Calculated properties

| Crystal | System | Functional | Remark | Result |
|---|---|---|---|---|
| non-crystalline InGaZnO₄ formed by cooling at 270 kelvin per picosecond | 96 O atoms, quenched structure 2, no defects | r2SCAN with semicore states | such values missed their lab check; a learned potential made the glass | mean size of the quadrupole coupling C_Q of ¹⁷O (over all) 4.04 MHz; mean size of the quadrupole coupling C_Q of ¹⁷O (over the 57 bonded to 3 metals) 4.77 MHz; mean size of the quadrupole coupling C_Q of ¹⁷O (over the 39 bonded to 4 metals) 2.97 MHz |
| amorphous InGaO_x (In/Ga = 1/1) | 108 O atoms, quenched structure 3, no defects | r2SCAN with semicore states | such values missed their lab check; a learned potential made the glass | mean size of the quadrupole coupling C_Q of ¹⁷O (over all) 4.19 MHz; mean size of the quadrupole coupling C_Q of ¹⁷O (over the 73 bonded to 3 metals) 5.02 MHz; mean size of the quadrupole coupling C_Q of ¹⁷O (over the 34 bonded to 4 metals) 2.49 MHz |
| amorphous In-Zn oxide (In:Zn = 1:1) | 90 O atoms, defect-free, quenched sample 3 | r2SCAN with semicore states | such values missed their lab check; a learned potential made the glass | mean size of the quadrupole coupling C_Q of ¹⁷O (over all) 2.50 MHz; mean size of the quadrupole coupling C_Q of ¹⁷O (over the 8 bonded to 3 metals) 3.48 MHz; mean size of the quadrupole coupling C_Q of ¹⁷O (over the 79 bonded to 4 metals) 2.37 MHz; mean size of the quadrupole coupling C_Q of ¹⁷O (over the 3 bonded to 5 metals) 3.18 MHz |